Simulation summary

| Crystal | Symmetry | Case | Method | Remark | Mean phonon-defect scattering rate τ⁻¹ at 2 THz from the force-constant perturbation VK alone [ns⁻¹] | Mean phonon-defect scattering rate τ⁻¹ at 3 THz from the force-constant perturbation VK alone [ns⁻¹] | Mean phonon-defect scattering rate τ⁻¹ at 4 THz from the force-constant perturbation VK alone [ns⁻¹] | Mean phonon-defect scattering rate τ⁻¹ at 6 THz from the force-constant perturbation VK alone [ns⁻¹] | Mean phonon-defect scattering rate τ⁻¹ at 8 THz from the force-constant perturbation VK alone [ns⁻¹] | Mean phonon-defect scattering rate τ⁻¹ at 12 THz from the force-constant perturbation VK alone [ns⁻¹] |
|---|---|---|---|---|---|---|---|---|---|---|
| 3C-SiC | F-43m | interstitial Li, charge +1, no free-carrier scattering, 1e20 defects/cm³ | PBEsol (partly with r2SCAN force constants) + T-matrix and Boltzmann transport | the same calculation in r2SCAN missed its lab check on dopants that give free carriers; the defect's scattering is probably a little low | 0.043 | 0.25 | 0.86 | 4.7 | 25 | 52 |